DFT results

According to r2SCAN+rVV10, CsCa3I6 (P-1) (remark: the crystal is unstable) has an energy required to liberate iodine as a solid of 2.50 eV per I atom.
According to r2SCAN+rVV10, Cs6 I2 Pt1 Se1 (P4/nmm) (remark: the crystal is unstable) has an energy required to liberate iodine as a solid of 3.33 eV per I atom.
According to r2SCAN+D4, I2 La2 Te1 (R-3m) has an energy required to liberate iodine as a solid of 2.48 eV per I atom.
At the optB86b-vdW level, I1 Rb2 Sb1 Sr1 (P4/nmm) (remark: the crystal is unstable) shows an energy required to liberate iodine as a solid of 2.81 eV per I atom.